Task: estimate the DFT (r2SCAN) result for Bi$_{2}$Ni$_{2}$TiMg (space group I$\bar{4}$2d, No. 122).
Answer: average partial charge on magnesium by Bader partitioning 1.60 e, average partial charge on titanium by Bader partitioning 1.36 e, average partial charge on nickel by Bader partitioning -0.89 e and average partial charge on bismuth by Bader partitioning -0.59 e

Q: What does DFT (r2SCAN) give for Sr3Ni2Sn3 (space group C2/m)?
A: The minimum Ni–Sn interatomic distance is 2.51 angstrom, the minimum Sr–Ni interatomic distance is 2.89 angstrom and the minimum Sr–Sn interatomic distance is 3.47 angstrom.